First-principles data

- BaPtZnIn (R3m): BLYP volume 28.3 Å³ per atom
- Ti4In3 intermetallic (P6/mmm, hexagonal): MS0 volume 19.0 Å³ per atom
- RuAl3 intermetallic (P-3m1, trigonal): r2SCAN volume 15.0 Å³ per atom
- ordered HfIn0.5Ga0.5 (P4/mmm, tetragonal): PET-OMat-S (machine-learned potential) volume 20.0 Å³ per atom
- MgTaPt2 (P4/mmm): LDA volume 15.4 Å³ per atom
- Ga2SeTe2 (Cc, monoclinic): MACE-MPA-0 (machine-learned potential) volume 31.1 Å³ per atom
- Cu2ZnTiS2Se2 (Fmm2): HSE06 volume 20.7 Å³ per atom
- tin aluminum niobium oxide (Sn2AlNbO6) (Pmm2, orthorhombic): r2SCAN volume 12.8 Å³ per atom